Calculations on a carbon atom occupying an indium lattice site in InP (indium phosphide) with DD-RSH-CAM yield a C–P nearest-neighbour bond length for charge +1 of 1.99 Å, a distance of the C atom from the lattice site, charge +1 of 0.04 Å, a C–P nearest-neighbour bond length for charge 0 of 1.85 Å, a distance of the C atom from the lattice site, charge 0 of 0.64 Å, a C–P nearest-neighbour bond length for charge -1 of 1.82 Å and a distance of the C atom from the lattice site, charge -1 of 0.92 Å.
Calculations on carbon in an interstitial position in GaP (gallium phosphide) with r2SCAN (remark: this charge state isn't settled) yield a C–P nearest-neighbour bond length for charge 0 of 1.69 Å.